Calculated properties

rev-vdW-DF2 run on one W-for-Al substitution 5.3 Å deep in Al3Ta(110) with Al termination (remark: this method missed its lab check on pure metals) finished: substitution energy (W taken from solid W, Al returned to solid Al) = 1.84 eV
PBEsol on r²SCAN+rVV10 geometries run on perovskite SrTiO3 with 2 La for Sr and 2 Al for Ti in 8 formula units, one quasi-random cell, stress-free, space group Amm2, pseudocubic axes a ≤ b ≤ c (remark: not checked against measurements) finished: mean Born effective charge of Ti along a = 6.99 e, mean Born effective charge of Ti along b = 6.52 e, mean Born effective charge of Ti along c = 6.52 e, mean Born effective charge of Al along a = 3.01 e, mean Born effective charge of Al along b = 3.89 e, mean Born effective charge of Al along c = 3.89 e
RPBE//rev-vdW-DF2 run on elementary step cyclo[CCH(O)CH2CH2CCHCHCH]* + O* -> cyclo[C(O)CCHCHCHCCH2CH2]* + OH* on the Rh(211) surface (remark: not checked against measurements) finished: reaction energy (each species adsorbed separately) = -0.40 eV
DFT (r2SCAN) run on wurtzite Al0.67Sc0.33N containing 12.5 at.% lanthanum relative to total cations, relaxed lattice parameters and positions (zero stress), one Al26Sc16La6N48 SQS, no configurational averaging (remark: not checked against measurements) finished: lattice constant a = 3.377 Å, lattice constant c = 5.154 Å